According to collision-limit rate theory on r2SCAN-D4//ωB97X-D3(BJ), the gas-phase conversion of Al(CH3O)F2 to Al(CH3O)2F via protonolysis by CH3OH with release of HF (remark: the same calculation in ωB97M-V missed its lab check on rates; no saddle was found, and the real rate may be far lower; the pair may be trapped as a complex) has a log10 of an upper limit on the rate constant (cm³ molecule⁻¹ s⁻¹) at 100 °C in the high-pressure limit of -16.7, a log10 of an upper limit on the rate constant (cm³ molecule⁻¹ s⁻¹) at 200 °C in the high-pressure limit of -15.4, a log10 of an upper limit on the rate constant (cm³ molecule⁻¹ s⁻¹) at 300 °C in the high-pressure limit of -14.5 and a log10 of an upper limit on the rate constant (cm³ molecule⁻¹ s⁻¹) at 400 °C in the high-pressure limit of -13.8.

At the collision theory for hard spheres 5 Å across level, the gas-phase protolysis Sc(Me-amd)3 + HI → Sc(Me-amd)2I + HMe-amd (HMe-amd: N,N'-dimethylacetamidine, Me-amd: N,N'-dimethylacetamidinate) (remark: not checked against measurements; no saddle was found, and the real rate may be far lower) shows a log10 of an upper limit on the rate constant (cm³ molecule⁻¹ s⁻¹) at 100 °C in the high-pressure limit of -9.6, a log10 of an upper limit on the rate constant (cm³ molecule⁻¹ s⁻¹) at 200 °C in the high-pressure limit of -9.6, a log10 of an upper limit on the rate constant (cm³ molecule⁻¹ s⁻¹) at 300 °C in the high-pressure limit of -9.5 and a log10 of an upper limit on the rate constant (cm³ molecule⁻¹ s⁻¹) at 400 °C in the high-pressure limit of -9.5.

At the collision-limit rate theory on PW6B95-D3(BJ)//ωB97X-D3(BJ) level, the gas-phase ligand exchange Rh(hfac)(CO)2 + SiH3N(CH3)2 → Rh(N(CH3)2)(CO)2 + SiH3OC(CF3)(CHC(CF3)(O)) (hfac: hexafluoroacetylacetonate) (remark: not checked against measurements; no saddle was found, and the real rate may be far lower) shows a log10 of an upper limit on the rate constant (cm³ molecule⁻¹ s⁻¹) at 100 °C in the high-pressure limit of -28.4, a log10 of an upper limit on the rate constant (cm³ molecule⁻¹ s⁻¹) at 200 °C in the high-pressure limit of -24.1, a log10 of an upper limit on the rate constant (cm³ molecule⁻¹ s⁻¹) at 300 °C in the high-pressure limit of -21.4 and a log10 of an upper limit on the rate constant (cm³ molecule⁻¹ s⁻¹) at 400 °C in the high-pressure limit of -19.4.

At the collision-limit rate theory on CCSD(T)//ωB97X-D3(BJ) level, the gas-phase conversion of TaH(CH3)3Cl to TaH2(CH3)3 via protonolysis by H2 with release of HCl (remark: the same calculation in ωB97M-V missed its lab check on rates; no saddle was found, and the real rate may be far lower) shows a log10 of an upper limit on the rate constant (cm³ molecule⁻¹ s⁻¹) at 100 °C in the high-pressure limit of -31.3, a log10 of an upper limit on the rate constant (cm³ molecule⁻¹ s⁻¹) at 200 °C in the high-pressure limit of -26.2, a log10 of an upper limit on the rate constant (cm³ molecule⁻¹ s⁻¹) at 300 °C in the high-pressure limit of -22.9 and a log10 of an upper limit on the rate constant (cm³ molecule⁻¹ s⁻¹) at 400 °C in the high-pressure limit of -20.6.

According to collision-limit rate theory on CCSD(T)//ωB97X-D3(BJ), the gas-phase conversion of Al(OH)2F to Al(OH)3 via protonolysis by H2O with release of HF (remark: the same calculation in ωB97M-V missed its lab check on rates; no saddle was found, and the real rate may be far lower) has a log10 of an upper limit on the rate constant (cm³ molecule⁻¹ s⁻¹) at 100 °C in the high-pressure limit of -16.5, a log10 of an upper limit on the rate constant (cm³ molecule⁻¹ s⁻¹) at 200 °C in the high-pressure limit of -15.1, a log10 of an upper limit on the rate constant (cm³ molecule⁻¹ s⁻¹) at 300 °C in the high-pressure limit of -14.1 and a log10 of an upper limit on the rate constant (cm³ molecule⁻¹ s⁻¹) at 400 °C in the high-pressure limit of -13.5.

At the collision-limit rate theory on ωB97M-V//ωB97X-D3(BJ) level, the gas-phase ligand exchange HfH(CH3O)3 + BH3 → HfH2(CH3O)2 + BH2OCH3 (remark: not checked against measurements; no saddle was found, and the real rate may be far lower; the pair may be trapped as a complex) shows a log10 of an upper limit on the rate constant (cm³ molecule⁻¹ s⁻¹) at 100 °C in the high-pressure limit of -11.6, a log10 of an upper limit on the rate constant (cm³ molecule⁻¹ s⁻¹) at 200 °C in the high-pressure limit of -10.7, a log10 of an upper limit on the rate constant (cm³ molecule⁻¹ s⁻¹) at 300 °C in the high-pressure limit of -10.1 and a log10 of an upper limit on the rate constant (cm³ molecule⁻¹ s⁻¹) at 400 °C in the high-pressure limit of -9.7.

According to collision theory for hard spheres 5 Å across, the formation of Al(SiHClCH3)(CH3)2 from Al(CH3)3 and SiHCl via gas-phase insertion (remark: not checked against measurements; no saddle was found, and the real rate may be far lower; may be far slower at low pressure) has a log10 of an upper limit on the rate constant (cm³ molecule⁻¹ s⁻¹) at 100 °C in the high-pressure limit of -9.4, a log10 of an upper limit on the rate constant (cm³ molecule⁻¹ s⁻¹) at 200 °C in the high-pressure limit of -9.4, a log10 of an upper limit on the rate constant (cm³ molecule⁻¹ s⁻¹) at 300 °C in the high-pressure limit of -9.3 and a log10 of an upper limit on the rate constant (cm³ molecule⁻¹ s⁻¹) at 400 °C in the high-pressure limit of -9.3.

At the collision-limit rate theory on ωB97M-V//ωB97X-D3(BJ) level, the gas-phase ligand exchange Sc(Me-amd)Cp2 + AlH3 → ScHCp2 + AlH2(Me-amd) (Me-amd: N,N'-dimethylacetamidinate) (remark: not checked against measurements; no saddle was found, and the real rate may be far lower; one step's saddle wasn't found in DFT; the pair may be trapped as a complex) shows a log10 of an upper limit on the rate constant (cm³ molecule⁻¹ s⁻¹) at 100 °C in the high-pressure limit of -9.5, a log10 of an upper limit on the rate constant (cm³ molecule⁻¹ s⁻¹) at 200 °C in the high-pressure limit of -9.4, a log10 of an upper limit on the rate constant (cm³ molecule⁻¹ s⁻¹) at 300 °C in the high-pressure limit of -9.3 and a log10 of an upper limit on the rate constant (cm³ molecule⁻¹ s⁻¹) at 400 °C in the high-pressure limit of -9.3.

According to collision-limit rate theory on r2SCAN-D4//ωB97X-D3(BJ), the gas-phase reaction Zr(N(CH3)2)4 + AlH3 → ZrH(N(CH3)2)3 + AlH2(N(CH3)2) (remark: not checked against measurements; no saddle was found, and the real rate may be far lower; the pair may be trapped as a complex) has a log10 of an upper limit on the rate constant (cm³ molecule⁻¹ s⁻¹) at 100 °C in the high-pressure limit of -9.4, a log10 of an upper limit on the rate constant (cm³ molecule⁻¹ s⁻¹) at 200 °C in the high-pressure limit of -9.3, a log10 of an upper limit on the rate constant (cm³ molecule⁻¹ s⁻¹) at 300 °C in the high-pressure limit of -9.3 and a log10 of an upper limit on the rate constant (cm³ molecule⁻¹ s⁻¹) at 400 °C in the high-pressure limit of -9.3.

At the collision-limit rate theory on PBE0-D3(BJ)//ωB97X-D3(BJ) level, the exchange reaction SnCl2(g) + In(CH3)3(g) → Sn(CH3)Cl(g) + In(CH3)2Cl(g) (remark: not checked against measurements; no saddle was found, and the real rate may be far lower) shows a log10 of an upper limit on the rate constant (cm³ molecule⁻¹ s⁻¹) at 100 °C in the high-pressure limit of -9.7, a log10 of an upper limit on the rate constant (cm³ molecule⁻¹ s⁻¹) at 200 °C in the high-pressure limit of -9.7, a log10 of an upper limit on the rate constant (cm³ molecule⁻¹ s⁻¹) at 300 °C in the high-pressure limit of -9.7 and a log10 of an upper limit on the rate constant (cm³ molecule⁻¹ s⁻¹) at 400 °C in the high-pressure limit of -9.6.

According to collision-limit rate theory on r2SCAN-D4//ωB97X-D3(BJ), the gas-phase ligand exchange MnCp2 + AlCl3 → MnCpCl + AlCpCl2 (remark: not checked against measurements; no saddle was found, and the real rate may be far lower; a ground state's spin is unsure; one step's saddle wasn't found in DFT; the pair may be trapped as a complex) has a log10 of an upper limit on the rate constant (cm³ molecule⁻¹ s⁻¹) at 100 °C in the high-pressure limit of -9.7, a log10 of an upper limit on the rate constant (cm³ molecule⁻¹ s⁻¹) at 200 °C in the high-pressure limit of -9.6, a log10 of an upper limit on the rate constant (cm³ molecule⁻¹ s⁻¹) at 300 °C in the high-pressure limit of -9.6 and a log10 of an upper limit on the rate constant (cm³ molecule⁻¹ s⁻¹) at 400 °C in the high-pressure limit of -9.5.

At the collision theory for hard spheres 5 Å across level, the exchange reaction GaH2F(g) + AlH3(g) → GaH3(g) + AlH2F(g) (remark: not checked against measurements; no saddle was found, and the real rate may be far lower) shows a log10 of an upper limit on the rate constant (cm³ molecule⁻¹ s⁻¹) at 100 °C in the high-pressure limit of -9.3, a log10 of an upper limit on the rate constant (cm³ molecule⁻¹ s⁻¹) at 200 °C in the high-pressure limit of -9.3, a log10 of an upper limit on the rate constant (cm³ molecule⁻¹ s⁻¹) at 300 °C in the high-pressure limit of -9.2 and a log10 of an upper limit on the rate constant (cm³ molecule⁻¹ s⁻¹) at 400 °C in the high-pressure limit of -9.2.